gamma-brass Cu9In4: calculated and measured properties

### Lattice constant a
| source | value | notes |
|---|---|---|
| experiment | 9.097 Å | cubic |
| GGA-PBEsol | 9.047 Å | calculated |